First-principles data

1. the gas-phase dissociative ionization e⁻ + W(NH2)3 → W(NH2)2 + NH2⁺ + 2 e⁻: ωB97M-V//ωB97X-D3(BJ) (remark: not checked against measurements; a ground state's spin is unsure) minimum energy thermochemically required for the reaction at 0 K 15.28 eV
2. hydroxylated monoclinic HfO2(001), with 7.6 bridging OH per nm², surface O atom (bonded to 2 Hf, and to Ta of the adsorbate; 0.1 Å above the adsorbate-free surface's top heavy atom; one of 2 alike) beside the adsorbed product of the step O-H* + TaCl5 → O-TaCl4* + HCl, coverage 0.95 per nm²: r²SCAN ΔSCF on r²SCAN+rVV10 geometries (remark: its lab check passed, but had no case like this; the product may have lower forms) O 1s binding energy (referenced to the vacuum level of the adsorbate-free surface, calibrated to one measured line) 535.54 eV, O 1s relative binding energy (substrate line set to zero) 0.24 eV, initial-state part of BE(O 1s) − BE(substrate O 1s) 0.36 eV, final-state contribution to the O 1s core-level shift relative to the substrate peak -0.12 eV
3. amorphous In-Ga-Zn oxide (In:Ga:Zn = 2:2:1), Ga atom (bonded to 4 O at 1.83 to 1.90 Å), defect-free, quenched sample 8: LAK on r²SCAN geometries (remark: such values missed their lab check; a learned potential made the glass) ⁷¹Ga NMR quadrupolar coupling parameter C_Q -13.2 MHz
4. Mo (Im-3m), Sb on Mo's site at the top of the slip by 1/2[1-11] on (110): RPBE on r²SCAN geometries (remark: not checked against measurements; the reference site may not be converged) segregation energy at the site closest to the fault plane (negative = bound) -0.796 eV